Calculated properties

formula & symmetry & case & theory & remark & calculated electronic band gap [eV] \\
\hline
(1 0 0)-oriented tetragonal Cs2VF4 surface & I4/mmm, No. 139 & d_slab = 4.2 Å & r²SCAN & not the ground state & 0.86 \\
rock-salt NaH & - & - & HSE06@PBE & - & 4.85 \\